DFT results

When Ba$_{2}$SrCa$_{3}$Hg$_{4}$ [No. 6] is calculated with GGA-PBEsol, the formation energy from the elements is -0.46 eV atom⁻¹.

We ran GGA-PBEsol on RuTeSe [No. 31] and found that its formation energy from the elements is -0.38 eV atom⁻¹.

When Sc$_{5}$AlN$_{6}$ [No. 12] is calculated with SevenNet-0 (machine-learned potential), the formation energy from the elements is -1.80 eV atom⁻¹.

We ran AM05 on zinc-blende SiGe (remark: doubtful: it includes the strain energy of another functional's geometry) and found that its formation energy from the elements is 0.02 eV atom⁻¹.

We ran r²SCAN on B2AsN [Cm] and found that its formation energy from the elements is -0.15 eV atom⁻¹.

We ran r²SCAN on silver tetrathioarsenate (Ag$_{3}$AsS$_{4}$) [No. 31] (remark: doubtful: it includes the strain energy of another functional's geometry) and found that its formation energy from the elements is -0.15 eV atom⁻¹.

Experiment gives TaSi2 (P6222) a formation enthalpy of -28 kcal/mol (298 K). When tantalum disilicide (TaSi$_{2}$) [No. 139] is calculated with GGA-PBEsol (remark: doubtful: it includes the strain energy of another functional's geometry), the formation energy from the elements is -0.50 eV atom⁻¹.

We ran GGA-PBE on a sheet of In5GaTe6 (remark: doubtful: it includes the strain energy of another functional's geometry) and found that its formation energy from the elements is -0.33 eV atom⁻¹.

When HfTaSSe3 [Cm] is calculated with PBE+D3(BJ), the formation energy from the elements is -1.13 eV atom⁻¹.

When Ca$_{6}$N$_{2}$AsP [No. 31] is calculated with rev-vdW-DF2 (remark: doubtful: it includes the strain energy of another functional's geometry), the formation energy from the elements is -1.21 eV atom⁻¹.

We ran GGA-PBEsol on MnFeNi$_{2}$Pt$_{4}$ [No. 139] and found that its formation energy from the elements is -0.24 eV atom⁻¹.

When Ti$_{3}$F$_{6}$Br$_{2}$Cl$_{4}$ [No. 12] is calculated with PBE+D3(BJ), the formation energy from the elements is -2.41 eV atom⁻¹.

When YSc$_{2}$Al$_{2}$N$_{5}$ [No. 12] is calculated with revTPSS (remark: doubtful: it includes the strain energy of another functional's geometry), the formation energy from the elements is -1.49 eV atom⁻¹.

We ran r²SCAN on MgCdZn$_{2}$O$_{4}$ [No. 38] and found that its formation energy from the elements is -1.77 eV atom⁻¹.

When a two-dimensional crystal of InGaSSe [No. 8] (1L) is calculated with PBE+D3(BJ), the formation energy from the elements is -0.52 eV atom⁻¹.

When trilithium antimonide (Li$_{3}$Sb) [No. 221] is calculated with LDA, the formation energy from the elements is -0.49 eV atom⁻¹.

We ran GGA-PBE on Cd4Te2SeS [P-42m] and found that its formation energy from the elements is -0.53 eV atom⁻¹.

We ran RPBE on Li$_{6}$MnCl$_{8}$ [No. 225] (remark: doubtful: it includes the strain energy of another functional's geometry) and found that its formation energy from the elements is -1.63 eV atom⁻¹.

When HfZrSn4S8Se4 [Cm] is calculated with PBE+D3(BJ), the formation energy from the elements is -0.83 eV atom⁻¹.

We ran GGA-PBEsol on Mg$_{2}$Zn$_{4}$S$_{3}$Te$_{3}$ [No. 8] and found that its formation energy from the elements is -0.71 eV atom⁻¹.

When InGa$_{2}$Al$_{3}$P$_{5}$N [No. 8] is calculated with GGA-PBEsol, the formation energy from the elements is -0.43 eV atom⁻¹.

When HgZn$_{5}$Se$_{6}$ [No. 6] is calculated with PET-OMat-S (machine-learned potential), the formation energy from the elements is -0.61 eV atom⁻¹.

Experimentally, AuCu3 (phase not stated) has a formation enthalpy of -27.5 kJ/mol (298 K). When AuCu$_{3}$ [No. 187] is calculated with GGA-PBEsol, the formation energy from the elements is 0.07 eV atom⁻¹.

When carrollite (copper cobalt sulfide) is calculated with GGA-PBE, the formation energy from the elements is -0.42 eV atom⁻¹.

We ran r²SCAN on TaNbO5 [Pmc21] and found that its formation energy from the elements is -2.88 eV atom⁻¹.

We ran GGA-PBE on SiGe$_{3}$N$_{4}$O$_{2}$ [No. 1] and found that its formation energy from the elements is -0.80 eV atom⁻¹.

When Zr$_{3}$Ti$_{5}$N$_{4}$ [No. 38] is calculated with r²SCAN (remark: doubtful: it includes the strain energy of another functional's geometry), the formation energy from the elements is -1.41 eV atom⁻¹.

When a two-dimensional crystal of yttrium monobromide (YBr) [No. 164] (1L) is calculated with vdW-DF (remark: doubtful: it includes the strain energy of another functional's geometry), the formation energy from the elements is -1.37 eV atom⁻¹.

We ran revTPSS on a two-dimensional crystal of Bi$_{2}$Sb$_{2}$S$_{3}$Te$_{3}$ [No. 12] (1L) (remark: doubtful: it includes the strain energy of another functional's geometry) and found that its formation energy from the elements is -0.22 eV atom⁻¹.

When InAlO$_{3}$ [No. 146] is calculated with GGA-PBEsol, the formation energy from the elements is -2.28 eV atom⁻¹.

We ran GGA-PBE on Sn3Si5 [P-43m] and found that its formation energy from the elements is 0.15 eV atom⁻¹.

We ran PET-OMat-S (machine-learned potential) on Mn9InGa2 [P-62m] and found that its formation energy from the elements is 0.15 eV atom⁻¹.